First-principles data

With optPBE-vdW, we obtain for TeOF2 (P1) a lowest optical phonon at the zone centre (negative if imaginary) of 122.3 cm⁻¹.
Calculations on Al₆O₁₂Te (R-3) with G0W0+BSE yield a binding energy of the lowest direct exciton of 1.050 eV and a refractive index at 589 nm with excitons of 1.861.
Calculations on F₆GaInMn (P312) (under biaxial strain of -1.5% in the (0001) plane) with AM05 yield a largest spin moment on one atom of 4.589 μB, an energy relative to the unstrained cell of 2.090 meV/atom and a mean in-plane stress, positive in tension of -1.314 GPa.
With PBEsol, we obtain for AgO₄SbZn (I-4) a bulk modulus of 39 GPa.
Calculations on AlFeGe (P4/nmm) ([110], [001] shear strain component = +6.75%) with LAK yield a computed band gap of 0.00 eV.
With PBEsol, we obtain for AgHfLi₂NaS₄ (P-42m) a static dielectric constant of 6.3.
Calculations on delafossite YCuO2 (R-3m) (-2% uniaxial strain along [11-20]) with optB88-vdW yield an energy relative to the unstrained cell of 3.065 meV/atom and a uniaxial stress, positive in tension of -3.022 GPa.
With r²SCAN, we obtain for C₆Co₃Lu₂Sc (C2) a formation energy of -0.43 eV per atom.
With r²SCAN, we obtain for GaNaSSe (I2₁2₁2₁) (remark: without LO-TO splitting) a highest zone-center phonon of 358 cm⁻¹.
Calculations on AgSbSn2 (P4/mmm) with PET-OMat-S (machine-learned potential) yield an elastic constant C44 of 4.88 GPa, a Poisson's ratio (Hill average) of 0.434, a longitudinal speed of sound in a polycrystal of 2.776 km/s, a transverse speed of sound in a polycrystal of 0.946 km/s and an elastic Debye temperature of 109.5 K.
Calculations on AgIn₃Sr₂ (Cm) with TPSS yield a computed band gap of 0.00 eV.
Calculations on CuNiP (F-43m) with PBEsol+DMFT yield a computed band gap of 0.00 eV.
With r²SCAN, we obtain for In₂K (Imma) a lowest optical phonon at the zone centre (negative if imaginary) of 57.50 cm⁻¹.
With r²SCAN, we obtain for Bi₄Hf₃Y₄Zr (C2/m) a density of states within about 0.4 eV of the Fermi level of 0.898 states/eV per atom.
With optB88-vdW, we obtain for Bi2PS (R-3m) (remark: without LO-TO splitting) a highest zone-center phonon of 209 cm⁻¹.
With WC, we obtain for Ba₄HIN₂ (R-3m) ([0001] axis strained uniaxially by +0.75%) a computed band gap of 1.10 eV.
With PBEsol+DMFT, we obtain for MoPt₂Se₄Te₂ (P-3m1) a largest lasting moment of a d shell in the paramagnet of 2.327 μB and a largest instantaneous moment of a d shell of 2.739 μB.
Calculations on Au₂In (I4/mmm) (using the Au₂Al cell parameters) with HSE06 yield a computed band gap of 0.00 eV.
With PET-OMat-S (machine-learned potential), we obtain for Ag₅Ba₂Y₂Zn₃ (P1) a transverse speed of sound in a polycrystal of 1.544 km/s and an elastic Debye temperature of 175.3 K.
Calculations on Ni₅Sc (Cmmm) with HSE06 (remark: doubtful) yield a lowest optical phonon at the zone centre (negative if imaginary) of -530.1 cm⁻¹.
With SevenNet-l3i5 (machine-learned potential), we obtain for Ge₃Nb₂Si₅W₂ (P4mm) a formation energy of -0.28 eV per atom.
With PBEsol, we obtain for Na2Al2SeS3 (P1) a bulk modulus of 23 GPa.
Calculations on AsBa₂K₂P (P-4m2) with AFQMC yield a cohesive energy of 2.849 eV/atom.
With MS-PBEl, we obtain for CoGeNiSi (Pmn2₁) (using the IrNiGeSi cell parameters) (remark: doubtful) a density of states within about 0.2 eV of the Fermi level of 0.273 states/eV per atom.
Calculations on Ag2ZnSiS4 (I-4) with mBEEF yield a hole mass (harmonic mean over directions) of 1.056 m_e.
Calculations on Cs₂F₄KRb (P2/m) with r2SCAN+D3(BJ) yield a mean electronic relative permittivity of 2.178 and a long-wavelength refractive index (mean over directions) of 1.476.
Calculations on AgCuGeHgSe₄ (I-4) (under biaxial strain of +0.5% in the (100) plane) with PET-MAD-S 1.6+D3(BJ) (machine-learned potential) yield an energy relative to the unstrained cell of 0.159 meV/atom and a mean in-plane stress, positive in tension of 0.221 GPa.
With PBEsol, we obtain for CdGa₂O₄ (P-42m) (under biaxial strain of -1.2% in the (001) plane) a lowest optical phonon at the zone centre (negative if imaginary) of 83.00 cm⁻¹, a mean electronic relative permittivity of 4.026 and a long-wavelength refractive index (mean over directions) of 2.006.
With PBEsol, we obtain for BeNb₃Ta₂ (R-3m) a bulk modulus of 181 GPa.
With HSE06, we obtain for L10 AuCu (P4/mmm) (-1% uniaxial strain along [110]) a computed band gap of 0.00 eV.
With PBEsol, we obtain for Ba₃O₉TiZr₂ (P-3m1) a lowest optical phonon at the zone centre (negative if imaginary) of 82.43 cm⁻¹, a mean electronic relative permittivity of 5.414, a mean lattice thermal conductivity at 300 K of 4.942 W/(m K), a lattice thermal conductivity across the c axis at 300 K of 4.907 W/(m K), a lattice thermal conductivity along the c axis at 300 K of 5.013 W/(m K) and a mean lattice thermal conductivity at 300 K with a single isotope of each element of 4.961 W/(m K).
With r²SCAN, we obtain for CrF₆Y (R-3) (under biaxial strain of -4.5% in the (0001) plane, other dimensions fixed) a lowest optical phonon at the zone centre (negative if imaginary) of 85.66 cm⁻¹.